## hafnium oxide (#29), complex formed by a Si-on-Hf substitution and a vacant O site, charge -3, spin 1/2, on the O site with 3 Hf at a mean 2.10 Å, about C1 symmetry, nucleus: O with 3 Hf at 2.06 to 2.11 Å, 2.93 Å from the atom with the most spin
DFT-HSE06 results
remark: the electron may be partly the host's own
principal ¹⁷O hyperfine value (smallest in size): -14.4 MHz
principal ¹⁷O hyperfine value (middle in size): -14.6 MHz
principal ¹⁷O hyperfine value (largest in size): -18.7 MHz
core-polarization part of the isotropic ¹⁷O hyperfine coupling: 0.71 MHz

## alpha-alumina, Pd-on-Al substitution, charge -2, spin 1/2, about C1 symmetry, nucleus: O with 3 Al at 1.78 to 1.88 Å and 1 Pd at 2.41 Å, 2.41 Å from the atom with the most spin
DFT-HSE06 results
principal ¹⁷O hyperfine value (smallest in size): -8.78 MHz
principal ¹⁷O hyperfine value (middle in size): -8.86 MHz
principal ¹⁷O hyperfine value (largest in size): -19.9 MHz
core-polarization part of the isotropic ¹⁷O hyperfine coupling: 2.47 MHz

## monoclinic zirconia (#14), complex formed by a C-on-O substitution and a Cl-on-O substitution, charge 0, spin 1/2, on the O site with 4 Zr at a mean 2.21 Å and the O site with 3 Zr at a mean 2.09 Å, about C1 symmetry, nucleus: O with 4 Zr at 2.14 to 2.36 Å, 2.76 Å from the atom with the most spin
DFT-HSE06 results
remark: this charge is never the stable one
principal ¹⁷O hyperfine value (smallest in size): -2.29 MHz
principal ¹⁷O hyperfine value (middle in size): -2.54 MHz
principal ¹⁷O hyperfine value (largest in size): -10.1 MHz
core-polarization part of the isotropic ¹⁷O hyperfine coupling: 1.92 MHz

## magnesium oxide, complex formed by a Sc-on-Mg substitution and a Sc-on-Mg substitution, charge +1, spin 1/2, about D2h symmetry, nucleus: O with 5 Mg at 2.09 to 2.13 Å and 1 Sc at 2.17 Å, 2.17 Å from the atom with the most spin, mean of 4 alike
DFT-HSE06 results
principal ¹⁷O hyperfine value (smallest in size): 2.31 MHz
principal ¹⁷O hyperfine value (middle in size): 2.47 MHz
principal ¹⁷O hyperfine value (largest in size): -3.25 MHz
core-polarization part of the isotropic ¹⁷O hyperfine coupling: 0.95 MHz